First-principles data

r²SCAN run on low-density a-InGaZnO4 (ρ = 5.24 g/cm³), O atom (bonded to 1 In and 2 Zn; 3.76 Å from the defect) at interstitial H (charge -1; as H on metal; nearest metals In at 1.8 Å, In at 1.9 Å, Zn at 2.6 Å, Ga at 2.8 Å and In at 3.4 Å) (remark: not checked against measurements; a learned potential made the glass; usually not the lowest form at this charge; includes a lasting rearrangement of the glass; without the cell's charged background, about 0.2 eV higher per unit of positive charge; with the core hole its sign may differ) finished: O 1s binding energy shift in the initial-state approximation, relative to the O mean in the pristine film = -0.69 eV, initial-state O 1s core-level shift (CLS) from the same atom's binding energy in the pristine structure = -0.19 eV